With DD-PBE0 on HSE06 geometries, we obtain for Mo on Hf's site in monoclinic HfO2 (P21/c) (charge -3, spin 1/2, about C1 symmetry, nucleus: Hf with 7 O at 2.04 to 2.26 Å, 3.82 Å from the atom with the most spin) (remark: this charge is never the stable one) an atomic spin population (Voronoi partitioning) of 0.003 electrons.

Calculations on a full inhibitor layer of trimethylamine (bound by NMe3 → NMe3*) on OH-terminated amorphous Al$_2$O$_3$ (7.2 OH nm⁻²) (1.11 nm² supercell, coverage of 0.9 molecules/nm²) with r2SCAN+rVV10 (remark: another form might fill its gaps; one patch of a glass that a learned potential made; the slab has a lower form; this layer may not form) yield a mean nitrogen-aluminum bond length to the surface of 2.10 Å, a mean charge of a molecule's largest adsorbed fragment from Bader analysis of 0.02 e and an inhibitor-induced change in the dipole moment of the cell, relative to the uninhibited surface, positive if its positive end points away from the surface of 0.36 e Å.